Simulation summary

B2GP-PLYP-D3(BJ)//ωB97X-D3(BJ) run on gas-phase dissociative ionization e⁻ + WCl5(NCMe) → WCl4(NCMe)⁺ + Cl + 2 e⁻, NCMe: acetonitrile (remark: not checked against measurements) finished: reaction threshold energy from thermochemistry at 0 K = 9.93 eV
B2GP-PLYP-D3(BJ)//ωB97X-D3(BJ) run on gas-phase dissociative electron attachment e⁻ + Co(CO)(NO)(SMe2) → Co(NO)(SMe2)⁻ + CO (remark: not checked against measurements) finished: reaction threshold energy from thermochemistry at 0 K = 1.70 eV
ωB97M-V//ωB97X-D3(BJ) run on gas-phase dissociative electron attachment e⁻ + TiCl(OMe)3 → TiCl(OMe)2 + OCH3⁻ (remark: not checked against measurements) finished: reaction threshold energy from thermochemistry at 0 K = 2.34 eV
CCSD(T)//ωB97X-D3(BJ) run on reaction BH(CO)(g) + e⁻ → B(CO)⁺(g) + H⁻(g) + e⁻ (remark: not checked against measurements) finished: reaction threshold energy from thermochemistry at 0 K = 11.85 eV
ωB97M-V//ωB97X-D3(BJ) run on gas-phase dissociative ionization e⁻ + Ta(OEt)2 → Ta(OEt) + OEt⁺ (rearranged) + 2 e⁻ (remark: not checked against measurements; a ground state's spin is unsure) finished: reaction threshold energy from thermochemistry at 0 K = 11.67 eV
B2GP-PLYP-D3(BJ)//ωB97X-D3(BJ) run on the gas-phase dissociative ionization e⁻ + Ru(allyl)Br → Ru(allyl) + Br⁺ + 2 e⁻ (remark: not checked against measurements) finished: reaction threshold energy from thermochemistry at 0 K = 15.25 eV
r2SCAN-D4//ωB97X-D3(BJ) run on gas-phase dissociative ionization e⁻ + FeCpH(CO)2 → FeCpH(CO)⁺ (rearranged) + CO + 2 e⁻ (remark: not checked against measurements) finished: reaction threshold energy from thermochemistry at 0 K = 9.63 eV
CCSD(T)//ωB97X-D3(BJ) run on reaction MoHCl4(g) + e⁻ → MoHCl3⁺(g) + Cl⁻(g) + e⁻ (remark: not checked against measurements) finished: reaction threshold energy from thermochemistry at 0 K = 7.63 eV
B2GP-PLYP-D3(BJ)//ωB97X-D3(BJ) run on the gas-phase dissociative ionization e⁻ + OsBr4 → OsBr3⁺ + Br + 2 e⁻ (remark: not checked against measurements; a ground state's spin is unsure) finished: reaction threshold energy from thermochemistry at 0 K = 11.03 eV
r2SCAN-D4//ωB97X-D3(BJ) run on the gas-phase dissociative ionization e⁻ + CH2F2 → CH2F⁺ + F + 2 e⁻ finished: reaction threshold energy from thermochemistry at 0 K = 14.19 eV
B2GP-PLYP-D3(BJ)//ωB97X-D3(BJ) run on the gas-phase dissociative ionization e⁻ + CF2ClI → CFClI⁺ + F + 2 e⁻ (remark: this method's mean absolute error is over its lab check's limit) finished: reaction threshold energy from thermochemistry at 0 K = 12.55 eV
CCSD(T)//ωB97X-D3(BJ) run on gas-phase negative-ion formation process AgBr + e⁻ → Br⁻ + Ag (remark: not checked against measurements) finished: reaction threshold energy from thermochemistry at 0 K = -0.51 eV